Formula & Symmetry & Theory & Result \\
\hline
MgMnSi2O6 & Pbca & DFT-HSE06 & max. abs. magnetic moment per Mn atom (within atomic spheres) 4.18 μ_B \\
FrEuCl$_3$ & P4/mbm & r²SCAN+rVV10 & m(Eu) 6.85 μ_B \\
YMg$_2$Ag$_3$ & P4/mmm & DFT-r2SCAN & nearest-neighbour Mg–Ag distance 2.87 angstrom; nearest-neighbour Y–Ag distance 3.14 angstrom \\
Y$_2$AgO$_4$ & I4/mmm & DFT-r2SCAN & EFG tensor eigenvalue V$_{zz}$ for Y 5.78 ×10²¹ V/m²; electric field gradient asymmetry η at the yttrium nucleus 0.00; EFG tensor eigenvalue V$_{zz}$ for Ag 16.1 ×10²¹ V/m²; electric field gradient asymmetry η at the silver nucleus 0.00 \\
Sc$_2$CoGaSe & P4/nmm & DFT-r2SCAN & atomic volume 18 Å^3/atom \\
Bi$_2$FeF$_8$ & C2/m & DFT-HSE06 & computed E$_g$^dir 3.12 eV; computed fundamental gap including spin–orbit effects 2.47 eV \\
Sc(NH$_3$)$_2$Cl$_3$ & P$\bar{1}$ & r²SCAN+rVV10 & mean Sc Bader volume 9.4 Å3; mean N Bader volume 16.1 Å3; mean H Bader volume 3.7 Å3; mean Cl Bader volume 31.5 Å3 \\
Rh6IrGa & P4/mmm & DFT-r2SCAN & EFG tensor eigenvalue V$_{zz}$ for Ga -0.41 ×10²¹ V/m²; electric field gradient asymmetry η at the gallium nucleus 0.00; magnitude of the Ga quadrupole coupling constant 1.68 MHz; highest zero-field quadrupole resonance frequency of the Ga nuclei 0.839 MHz \\
Y$_2$PdPt$_3$Ga$_4$ & P$\bar{4}$m2 & DFT-r2SCAN & CIELAB lightness L* 78; a* value 4; color parameter b* 6; chroma in the CIE L*a*b* colour space 7 \\
Ca$_2$Pd$_3$P$_4$ & I4/mmm & DFT-r2SCAN & resistivity × MFP, worst axis 113 ×10⁻¹⁶ Ω m² \\
Ti$_5$GaGe$_3$ & P6$_3$/mcm & DFT-r2SCAN & formation energy per atom -0.7 eV per atom \\
Ba$_2$Ti$_5$O$_9$ & Pmm2 & r²SCAN+U & total magnetic moment per atom 0.0 μ_B/atom \\
La$_2$Rh$_3$CuGa$_4$ & P$\bar{4}$m2 & DFT-r2SCAN & bare Drude plasma energy 4.31 eV; minimum unscreened plasma energy over polarizations 2.93 eV; energy of the lowest plasmon mode 13.19 eV; −Re(ε)/Im(ε) at a wavelength of 633 nm 0.16; α$_s$ (opaque sample) 37 %; visible transmittance T$_{vis}$ at a film thickness of 10 nm 25 % \\
CsSrMn2Cl8 & P-3 & DFT-HSE06 & max. abs. magnetic moment per Mn atom (within atomic spheres) 4.03 μ_B \\
CuBi & Pmma & r²SCAN+rVV10 & average net Bader charge per Cu atom -0.08 e; average net Bader charge per Bi atom 0.08 e \\
Ba2Au3Zn4In & P-4m2 & DFT-r2SCAN & N(E$_F$) with SOC 0.48 per eV per atom \\